First-principles data

| Formula | Space group | Case | Method | Remark | Result |
|---|---|---|---|---|---|
| Ir₃Ni | No. 221 | - | HSE06 | doubtful | magnetization M 0.81 μB per atom |
| AgSc₅S₈ | No. 216 | - | r²SCAN+SOC | - | mean atomic volume 22.1 Å3/atom |
| PdAl2F6 | Fm-3m | - | mBJ | - | electron effective mass m* 2.63 m_0 |
| Au₈Mn₃Ti | No. 71 | - | MACE-MPA-0 (machine-learned potential) | - | bulk modulus B 136 GPa |
| ZnCrF6 | R-3 | +1.2% uniaxial strain along [0001] | PBEsol+U | - | magnetization M 0.25 μB per atom |
| W₃Nb₂Al | No. 123 | - | PET-MAD-S 1.6 (machine-learned potential) | - | G_VRH 74.60 GPa; E_VRH 197.6 GPa; elastic stiffness constant C11 262.1 GPa; elastic stiffness constant C12 142.6 GPa; elastic stiffness constant C13 140.0 GPa; elastic stiffness constant C33 322.5 GPa |
| SnGe₅ | No. 156 | at 1.5 GPa | r2SCAN | - | calculated band-gap energy 0.00 eV |
| CaMgBiH | P4/nmm | - | r2SCAN | without LO-TO splitting | maximum zone-center phonon frequency (no LO-TO splitting) 775 cm^-1 |
| Tl2SnMg2Te4 | C2/m | - | r2SCAN | - | softest optical mode frequency at q = 0 (negative if unstable) 21.97 cm^-1 |
| Mg5Si | P-62m | - | PET-MAD-S 1.6 (machine-learned potential) | - | G_VRH 13.79 GPa; E_VRH 37.21 GPa; elastic stiffness constant C11 61.64 GPa; elastic stiffness constant C12 34.07 GPa; elastic stiffness constant C13 27.46 GPa; elastic stiffness constant C33 68.44 GPa |
| Heusler Co₂TiGe | - | +1% biaxial strain in the (110) plane | PET-OMat-S (machine-learned potential) | without LO-TO splitting | maximum zone-center phonon frequency (no LO-TO splitting) 249 cm^-1 |
| Pb4CdSe2Te3 | R3m | - | PBEsol | - | elastic stiffness constant C13 39.84 GPa; elastic stiffness constant C33 69.24 GPa; elastic stiffness constant C44 27.62 GPa; Poisson's ratio (Voigt–Reuss–Hill average) 0.313; aggregate compressional wave velocity VP 3.110 km s⁻¹; transverse acoustic velocity vT in polycrystalline form 1.623 km s⁻¹ |
| CdNa₂GeSe₂S₂ | No. 5 | - | LDA | doubtful: it includes the strain energy of another functional's geometry | formation energy per atom -0.76 eV atom⁻¹ |
| AgAuRb₂Te₂ | No. 12 | - | optB88-vdW | - | harmonic mean of the directional hole effective masses 0.746 m_0 |
| Ag₃Pt | No. 221 | +2% uniaxial strain along [001] | HSE06 | - | mean atomic volume 16.9 Å3/atom |
| BaSrO4 | Amm2 | - | HSE06 | doubtful: the cell and its end members may not have kept one structure | ΔH_mix relative to SrO₂ (Cmcm) and BaO₂ (Cmcm) 29.40 meV per atom |
| ordered HgSn₀.₅Si₀.₅As₂ | No. 82 | - | r2SCAN | doubtful | c-axis κ_lat at 300 K 0.864 W/(m·K) |
| ordered Mg₀.₂₅Cd₀.₇₅ | No. 139 | - | HSE06 | - | DOS near EF (about ±0.2 eV) 0.303 states/eV per atom |
| Ni₅Ti | No. 65 | -1% uniaxial strain along [001] | r2SCAN | - | DOS near EF (about ±0.2 eV) 1.032 states/eV per atom; strain energy 0.525 meV per atom; uniaxial stress (+ tensile, − compressive) -1.525 GPa |
| TiRu2NiAl2 | Cmmm | - | HSE06 | - | formation energy per atom -0.91 eV atom⁻¹ |
| ordered GaInTe₀.₅S₁.₅Se | No. 1 | - | HISS | - | calculated direct band gap 2.624 eV |
| Rh₂Cr | No. 71 | on the lattice of MoRh2 | r2SCAN | doubtful | magnetization M 0.65 μB per atom |
| AuScGe | No. 186 | +0.5% uniaxial strain along [11-20] | PBEsol | - | mean ε_trans -0.176 % |
| Ge3Si3C2 | Pmm2 | - | PBEsol | - | DOS near EF (about ±0.2 eV) 0.071 states/eV per atom |
| NbGaO₄ | No. 82 | +2% uniaxial strain along [110], other dimensions held | PBEsol | without LO-TO splitting | maximum zone-center phonon frequency (no LO-TO splitting) 984 cm^-1 |
| RbClF₂ | No. 12 | on the lattice of CsClF2 | r2SCAN | without LO-TO splitting | maximum zone-center phonon frequency (no LO-TO splitting) 440 cm^-1 |
| AgCuAl4 | P4/mmm | - | PBEsol | - | DOS near EF (about ±0.4 eV) 0.277 states/eV per atom; maximum zone-centre vibrational frequency of the computational cell 320.0 cm^-1 |
| In2BiSbS6 | Pmn21 | - | evGW@r²SCAN | - | calculated band-gap energy 2.56 eV |
| RbMg3ZnPAs2 | Pmm2 | - | LDA | - | calculated band-gap energy 0.98 eV |
| MgNaAsO₄ | No. 82 | - | SevenNet-0 (machine-learned potential) | - | G_VRH 17.85 GPa; E_VRH 46.86 GPa; elastic stiffness constant C11 68.17 GPa; elastic stiffness constant C12 27.18 GPa; elastic stiffness constant C13 33.66 GPa; elastic stiffness constant C33 51.87 GPa |
| AlInCuLiTeS₃ | No. 1 | - | r2SCAN | - | electron effective mass m* 0.27 m_0 |
| WRe₂V₃P₆ | No. 162 | - | SOGGA | - | formation energy per atom -0.68 eV atom⁻¹ |